| Crystal | Case | Method | Remark | Result |
|---|---|---|---|---|
| otherwise adsorbate-free Si(001) 2×1 surface with one Ge atom in the subsurface directly under the adsorption site | reaction SiH2Cl* → SiH2* + Cl* (decomposition of an adsorbed fragment; the group's Cl moves to a surface Si atom that is three or more bonds from its site, and its Si atom bonds to a surface Si atom that is two bonds from its site) at the two atoms of one dimer (Si-SiH2Cl and Si-Cl), 2.36 nm² slab cell | HSE06-D3(BJ)//r2SCAN+rVV10 | r2SCAN+rVV10 missed its lab check on barriers; a state with two lone dangling bonds may have a lower, spin-polarized form | E_a 0.62 eV; energy barrier of the reverse step 1.25 eV |
| β-Si₃N₄(0001) with surface group densities of 6.0 nm⁻² for NH₂ and 6.0 nm⁻² for NH | etch step (*N)2(*NH)Si(OH) + HF(g) → (*N)(*NH)SiF(OH) + *NH (HF breaking the Si-N back bond (to *N)), periodic slab with a lateral area of 1.50 nm² | HSE06-D3(BJ)//r2SCAN+rVV10 with a CCSD(T) cluster correction | r2SCAN+rVV10 missed its lab check on barriers; a higher saddle may lie on the way | activation energy E_a with respect to the adsorbed reactant state 2.13 eV; transition-state energy relative to the separated reactants 1.47 eV; E_a (reverse) 1.25 eV |
| α-cristobalite SiO₂(101) slab terminated by 4.9 single Si–OH groups per nm² of surface | etch step (*O)3SiF + PF5(g) → (*O)2SiF2 + *OPF4 (PF5 breaking the Si-O back bond), periodic slab with a lateral area of 1.63 nm² | RPBE//r2SCAN+rVV10 | r2SCAN+rVV10 missed its lab check on barriers | activation energy E_a with respect to the adsorbed reactant state 1.81 eV; transition-state energy relative to the separated reactants 1.98 eV; E_a (reverse) 0.31 eV; overall activation energy (maximum energy increase from any state to any subsequent state) 1.98 eV |
| unpassivated clean GaN(101̄0) surface | reaction SiH4(g) → SiH3* + H* (dissociative adsorption; SiH3 goes to the N atom and H to the Ga atom) at two top atoms that surface each other across a trough (bare Ga and bare N), 1.32 nm² slab cell | r2SCAN+rVV10 | this method missed its lab check on barriers; no saddle was found; the barrier from the intact adsorbed state is unknown | activation energy from the start of the reaction path 0.00 eV |
| Si(100) (2×1) reconstructed surface with every dimer atom capped by one H | reaction Si-H* + HfI4 → Si-HfI3* + HI, lateral cell area: 1.18 nm² | ωB97M-V//r2SCAN+rVV10 | r2SCAN+rVV10 missed its lab check on barriers | reaction barrier from the adsorbed state 1.72 eV; transition-state energy relative to the separated reactants 1.10 eV |
| otherwise hydrogen-covered germanium (001)-(2×1) surface | reaction Ge2H6(g) → GeH3* + GeH3* (dissociative adsorption) at the two atoms of one dimer (bare Ge and bare Ge), 2.56 nm² slab cell | r2SCAN+rVV10 | this method missed its lab check on barriers | energy barrier measured from the adsorbed state 0.92 eV; transition-state energy relative to the separated reactants 0.38 eV; overall activation energy, largest rise from any state to a later one 0.92 eV |
| clean InP(110) | reaction N (adatom) + P (top layer) → N (top layer) + P (adatom) (an adatom's exchange into the top layer), 1.47 nm² cell | r2SCAN+rVV10 | not checked against measurements; its electronic state is in doubt | activation barrier relative to an intermediate 2.11 eV; reverse barrier from an intermediate 1.94 eV |
| amorphous Al2O3 with 7.2 OH per nm² | reaction O-H* + PH3 → O-PH2* + H2, 1.11 nm² cell | rev-vdW-DF2//r2SCAN+rVV10 | r2SCAN+rVV10 missed its lab check on barriers; includes a surface proton's move; one patch of a glass that a learned potential made; other bonds change too; the slab has a lower form | reaction barrier from the adsorbed state 2.33 eV |
| bare monoclinic HfO₂(1̄11) | reaction Hf(NMe2)4 → Hf(NMe2)3* + NMe2* (dissociative adsorption), 1.31 nm² slab cell | HSE06-D3(BJ)//r2SCAN+rVV10 | r2SCAN+rVV10 missed its lab check on barriers; a higher saddle may lie on the way; other bonds change too; the saddle covers only a later part of the step | energy barrier measured from the adsorbed state 1.15 eV; transition-state energy relative to the separated reactants -2.90 eV; energy barrier of the reverse step 0.38 eV |